Ag2NiCo2Rh (space group P1) by HSE06 hybrid DFT => density of states N(E) averaged over approximately E_F ± 0.4 eV 0.340 states/eV per atom, spin polarisation near the Fermi level -24.98 %, maximum spin magnetic moment on a single atom 2.289 μB
CuGeAsTe (space group R3m), neutral arsenic self-interstitial (As_i), 28-atom simulation cell, with respect to the elemental phases by r2SCAN meta-GGA => formation energy 2.0 eV
In5Cl3I2(100) (space group C2/m), 19.0 Å slab by HSE06 hybrid DFT => mean nearest-neighbor separation 2.957 Å, slab thickness between the outermost nuclei 18.31 Å, minimum nearest-neighbour distance 2.767 Å
AlFe2Ti3 (space group P4/mmm) by BEEF-vdW => density of states N(E) averaged over approximately E_F ± 0.4 eV 0.854 states/eV per atom
AlGa3P3As (space group Pm), neutral gallium antisite on the phosphorus site (Ga_P) (next to 2 Al and 2 Ga), 32-atom simulation cell, with respect to the elemental phases by DFT-LDA (remark: doubtful: it includes the strain energy of another functional's geometry) => formation energy 2.9 eV
Pd3Ti3Si2Ge (space group P-6) by PET-MAD-S 1.6 (machine-learned potential) => polycrystalline shear wave velocity 3.323 km s⁻¹, Debye temperature from elastic wave velocities 447.8 K
NbYN2O (space group Ima2) by r2SCAN meta-GGA => Debye temperature from elastic wave velocities 529.7 K
InNiRhMg(110) (space group F-43m), 6.6 Å slab by GGA-PBEsol => surface energy per unit area 1.4 J m⁻²